Simulation summary

formula  symmetry  case  method  remark  result
CuPd₂Co₃Se₈  R3m  neutral Co-on-Se antisite defect (next to 2 Co, 1 Cu and 1 Pd), 28 atoms per supercell  hybrid DFT (HSE06)  -  net spin moment of the cell 2.729 μB; largest spin moment on one atom 2.121 μB
CuTbSi  P6₃/mmc  neutral Cu monovacancy, 24 atoms per supercell  DFT (r2SCAN)  -  density of states within about 0.4 eV of the Fermi level 0.535 states/eV per atom; spin polarisation near the Fermi level -24.42 %; net spin moment of the cell 48.46 μB; largest spin moment on one atom 5.873 μB
Al₅Mo  R3̄c  Zn at the Mo position, substituted fraction x = 1/8  MS-PBEl  doubtful: it includes the strain energy of another functional's geometry  substitution energy 2.68 eV
ZrCr5MoP4  Amm2  -  SevenNet-l3i5 (machine-learned potential)  -  shear modulus (Hill average) 59.77 GPa; Young's modulus (Hill average) 161.1 GPa; highest zone-centre vibration of the computed cell 414.0 cm⁻¹; Poisson's ratio (Hill average) 0.347; longitudinal speed of sound in a polycrystal 6.220 km/s; transverse speed of sound in a polycrystal 3.007 km/s
V₅Se₂S₂  C2/m  neutral vanadium-on-Se antisite defect, 27 atoms per supercell  DFT (r2SCAN)  -  density of states within about 0.4 eV of the Fermi level 0.665 states/eV per atom
Sc₄CP₂  Pbam  -  MACE-MPA-0 (machine-learned potential)  without LO-TO splitting  top optical phonon 534 cm-1
ordered NbW₀.₅Mo₀.₅Se₄  P3m1  vanadium at the Nb position (site 1 of 2), substituted fraction x = 1/8  PBEsol+DMFT  -  largest lasting moment of a d shell in the paramagnet 1.024 μB; largest instantaneous moment of a d shell 2.024 μB
NbOBr₂  C2  isolated sheet, 1L  r2SCAN+D3(BJ)  -  ionization energy 5.96 eV
SnTi₂  I4/mmm  (001) face, 13.5 Å thick  BEEF-vdW  -  density of states within about 0.2 eV of the Fermi level 1.917 states/eV per atom
SnCd₂Se₄  I4̄2m  -  hybrid DFT (HSE06)  -  calculated widest gap near the Fermi level 2.108 eV; calculated gap between filled and empty levels 2.108 eV
Pt₉MnLa₂  P4/mmm  -  PBEsol+DMFT  -  largest lasting moment of a d shell in the paramagnet 4.091 μB; largest instantaneous moment of a d shell 4.176 μB
SnCu₂In₂  C2/c  -  DFT (PBEsol)  -  bulk modulus 76 GPa
RhSc₂GeSi  C2/m  neutral Ge monovacancy, 30-atom supercell, elemental reference states  r2SCAN+SOC  doubtful: it includes the strain energy of another functional's geometry  defect formation energy 3.17 eV
SnSi7  Pmm2  Al substituting for Si (site 4 of 7), 1 in 28  DFT (PBEsol)  -  substitution energy 0.36 eV
Cu₃ScY₂  P4/mmm  -  hybrid DFT (HSE06)  -  calculated band gap 0.00 eV
ordered Hg₀.₄Zn₀.₆Se₀.₄Te₀.₆  R3m  -  hybrid DFT (HSE06)  -  calculated smallest direct gap 0.741 eV